DFT results

- (111)-stacked superlattice of SrO and BaO, both in the sodium chloride structure, 1 and 1 cation planes in turn, stress-free, space group R-3m, pseudocubic axes a ≤ b ≤ c: r2SCAN+rVV10 (remark: this method missed its lab check) frequency of the soft mode polarized along a 163 1/cm, soft-mode frequency along the b axis 163 1/cm, frequency of the soft mode polarized along c 163 1/cm, relative contribution of the soft mode to the lattice dielectric constant along a 0.29, ratio of the soft-mode dielectric strength to the ionic permittivity along b 0.29, soft-mode share of the c-axis lattice permittivity 0.29